DFT results

| compound | space group | theory | remark | formation energy referenced to the P4/mmm phases of CdSnSe2 and GeSnSe2 [meV per atom] |
|---|---|---|---|---|
| Cd2GeSn3Se6 | C2/m | rev-vdW-DF2 | doubtful: the cell and its end members may not have kept one structure | 5.289 |